Calculated properties

Calculations on Ag<sub>3</sub>Ga<sub>2</sub>InSe<sub>6</sub>(110) surface in I-4, No. 82 with DFT (r2SCAN) (remark: on the Ag3In2GaSe6 side of (110), C next to Ga, H to Se) yield a r2SCAN dissociative adsorption energy of CH<sub>4</sub> (adjacent fragments) of 0.65 eV. With DFT (r2SCAN), we obtain for CaZn<sub>5</sub>(0001) surface in P6/mmm, No. 191 (remark: on the CaZn2 side of (0001), next to Ca and Zn) a r2SCAN dissociative adsorption energy of CH<sub>4</sub> (adjacent fragments) of 0.44 eV. With DFT (r2SCAN), we obtain for the (010) surface of marcasite-type NiSe2 in Pnnm (remark: on (010), C next to Ni, H to Ni and Se) a r2SCAN dissociative adsorption energy of CH<sub>4</sub> (adjacent fragments) of 1.51 eV. Calculations on half-Heusler GePtTi(100) surface in F-43m, No. 216 with DFT (r2SCAN) (remark: on (100), next to Pt and Ti) yield a r2SCAN dissociative adsorption energy of CH<sub>4</sub> (adjacent fragments) of -0.20 eV. With DFT (r2SCAN), we obtain for the (111) surface of TaZn2Al in P4/mmm (remark: on (111), C next to Al and Ta, H to Ta) a r2SCAN dissociative adsorption energy of CH<sub>4</sub> (adjacent fragments) of -0.28 eV. With DFT (r2SCAN), we obtain for CuKSn<sub>3</sub>(101) surface in I4mm, No. 107 (remark: on the second side of (101), C next to Cu and K, H to Cu and Sn) a r2SCAN dissociative adsorption energy of CH<sub>4</sub> (adjacent fragments) of 1.16 eV. With DFT (r2SCAN), we obtain for the (001) surface of LuRh4B4 in P42/nmc (remark: on (001), nearest to Lu and Rh) a r2SCAN dissociative adsorption energy of CH<sub>4</sub> (adjacent fragments) of 0.25 eV. Calculations on Ca<sub>9</sub>Ge<sub>5</sub>(11-20) surface in P6<sub>3</sub>/m, No. 176 with DFT (r2SCAN) (remark: on (11−20), C next to Ca, H to Ge) yield a r2SCAN dissociative adsorption energy of CH<sub>4</sub> (adjacent fragments) of -0.30 eV. Calculations on AlMgSc<sub>3</sub>(010) surface in Cmcm, No. 63 with DFT (r2SCAN) (remark: on (010), C next to Sc, H to Mg and Sc) yield a r2SCAN dissociative adsorption energy of CH<sub>4</sub> (adjacent fragments) of -0.91 eV. With DFT (r2SCAN), we obtain for the (10-1) surface of K2CoO2 in P21/c (remark: on (10−1), C next to Co, H to O) a r2SCAN dissociative adsorption energy of CH<sub>4</sub> (adjacent fragments) of 0.56 eV. With DFT (r2SCAN), we obtain for Ga<sub>2</sub>Nb<sub>3</sub>(211) surface in P4/mbm, No. 127 (remark: on (211), C next to Ga and Nb, H to Nb) a r2SCAN dissociative adsorption energy of CH<sub>4</sub> (adjacent fragments) of -0.40 eV. With DFT (r2SCAN), we obtain for Ge<sub>3</sub>Sc<sub>2</sub>Y<sub>3</sub>(0001) surface in P6<sub>3</sub>/mcm, No. 193 (remark: on (0001), nearest to Sc) a r2SCAN dissociative adsorption energy of CH<sub>4</sub> (adjacent fragments) of -1.12 eV. With DFT (r2SCAN), we obtain for Pd<sub>3</sub>Se<sub>4</sub>Sm(211) surface in Pm-3n, No. 223 (remark: on (211), nearest to Pd) a r2SCAN dissociative adsorption energy of CH<sub>4</sub> (adjacent fragments) of 0.59 eV. With DFT (r2SCAN), we obtain for the (210) surface of NbPtGe in Pnma (remark: on (210), C next to Nb, H to Pt) a r2SCAN dissociative adsorption energy of CH<sub>4</sub> (adjacent fragments) of 0.08 eV. With DFT (r2SCAN), we obtain for Al<sub>2</sub>BDyFe<sub>2</sub>(001) surface in P4/mmm, No. 123 (remark: on (001), next to Al and Dy) a r2SCAN dissociative adsorption energy of CH<sub>4</sub> (adjacent fragments) of -1.03 eV. Calculations on C<sub>5</sub>Hf<sub>4</sub>Zr(310) surface in I4/m, No. 87 with DFT (r2SCAN) (remark: on (310), C next to Hf, H to C) yield a r2SCAN dissociative adsorption energy of CH<sub>4</sub> (adjacent fragments) of 0.75 eV.